First-principles data

| Compound | Symmetry | Functional | Remark | Result |
|---|---|---|---|---|
| monoclinic ordered Y₃SbTe₁.₅S₀.₅ | C2/m | r2SCAN+rVV10 | - | elastic constant (C44) 73.5 GPa; elastic constant (C55) 32.8 GPa; elastic constant (C66) 27.9 GPa; elastic constant (C15) 16.6 GPa; elastic constant (C25) -9.1 GPa; elastic constant (C35) -7.5 GPa |
| monoclinic K₄AuHCl₂ | P2/m | r2SCAN+rVV10 | - | energy above hull 67 meV/atom; cohesive energy 2.78 eV/atom; density 2.90 g/cm³; formation energy with spin-orbit coupling -1.204 eV/atom |
| FrBaTaS4 | P21/m | HSE06 | - | calculated band gap 3.57 eV |
| rhombohedral V₈W₅ | R3̄m | r²SCAN | - | states at the Fermi level per eV per atom of its element (V 3d) 0.54; states at the Fermi level per eV per atom of its element (W 5d) 0.37 |
| tetragonal La₂Pd₃Ga₄Al | P4̄m2 | r²SCAN | - | plasma frequency 4.21 eV; rms Fermi velocity 5.21 ×10⁵ m/s; resistivity times mean free path 15.3 ×10⁻¹⁶ Ω m²; lowest plasma frequency 2.79 eV; highest plasma frequency 4.76 eV; resistivity times mean free path along best axis 12.0 ×10⁻¹⁶ Ω m² |
| triclinic NaTbSi₂O₆ | P1̄ | HSE06 | 4f levels left out | calculated band gap 6.00 eV |
| tetragonal MgCu₂Zn₄ | I4/mmm | r²SCAN | - | colour CIELAB (L*) 88; colour CIELAB (a*) 3; colour CIELAB (b*) 3; colour CIELAB (C*) 4 |
| tetragonal CoPt₄ | I4/m | r²SCAN | - | states at the Fermi level per eV per atom of its element (Co 3d) 0.88; states at the Fermi level per eV per atom of its element (Pt 5d) 0.81 |
| monoclinic Hf₄PSe₅ | C2/m | r²SCAN | - | interband ε2 (0.5 eV) 5.4; interband ε2 (0.75 eV) 0.90; interband ε2 (1 eV) 0.47; interband ε2 (1.25 eV) 5.1; interband ε2 (1.5 eV) 13; interband ε2 (2 eV) 18 |
| rhombohedral K₃Dy₃PaS₈ | R3̄m | r2SCAN+rVV10 | - | net moment without 4f moments 0.00 μB per formula unit |
| orthorhombic Ca₂AuZn₅ | Cmcm | r²SCAN | - | interband ε2 (3 eV) 5.2; interband ε2 (5 eV) 4.9 |
| monoclinic Rb₃K₂NpS₆ | C2/m | r2SCAN+rVV10 shifted to the HSE06 gap | - | refractive index at long wavelengths 2.17; electronic permittivity 4.72; refractive index at 589 nm 2.61; birefringence at long wavelengths 0.021; birefringence at 589 nm 0.047; onset of direct absorption at 1 per μm 2.32 eV |
| triclinic C₄₀H₂₄F₄N₂O₈Ru₂ | P1̄ | r2SCAN+rVV10 | - | calculated band gap 0.00 eV |
| NaAg2Bi3Se6 | C2/m | r2SCAN+rVV10 | - | calculated band gap 0.70 eV |
| triclinic C₄H₁₄N₂O₇S₂Zn | P1̄ | r2SCAN+rVV10 | - | elastic constant (C24) -2.1 GPa; elastic constant (C25) -1.3 GPa; elastic constant (C26) -3.2 GPa; elastic constant (C34) -1.1 GPa; elastic constant (C35) 3.3 GPa; elastic constant (C36) -2.3 GPa |
| monoclinic CsRbZnSn | P2₁/m | r²SCAN | - | volume 41.6 Å³/atom |
| orthorhombic ScNpO₃ | Pnma | r2SCAN+U | - | electrons per atom (filled shells, O 2p) 4.9; band centre from the valence band top (filled shells, O 2p) -4.21 eV |
| MgMn2O4 | I41/a | r2SCAN+U | - | largest spin moment within a sphere 3.33 μB; mean spin splitting in the top 1 eV of filled states 0.175 eV; mean spin splitting in the bottom 1 eV of empty states 0.11 eV; best other order less best altermagnet 0.7 meV per magnetic atom |
| tetragonal MgHf₂Ru₅B₂ | P4/mbm | r²SCAN | - | resistivity times mean free path along worst axis 18.7 ×10⁻¹⁶ Ω m² |
| AcP2O6Cl | C2/c | r²SCAN | - | electron density of states mass 1.1 m_e; effective density of conduction states at 300 K 3e+19 per cm³; distance to the next conduction band 0.62 eV; hole mass 9.8 m_e; hole density of states mass 8.2 m_e; effective density of valence states at 300 K 5.9e+20 per cm³ |
| orthorhombic LuNi | Pnma | r²SCAN | - | permittivity at 633 nm (ε1) -4.6; permittivity at 633 nm (ε2) 21 |
| YSi3 | Cmcm | r²SCAN | - | formation energy -0.34 eV/atom |
| orthorhombic Ba₂InTiSe₅ | Cmc2₁ | r2SCAN+rVV10 | - | electron mass (along a) 4.8 m_e; electron mass (along c) 5.3 m_e; electron mass (along b) 8.0 m_e |
| rhombohedral Ni₄Be₃Si | R3̄m | r²SCAN | - | width of hyperbolic range 0.00 eV; mean interband ε2 from 800 to 2500 nm 22 |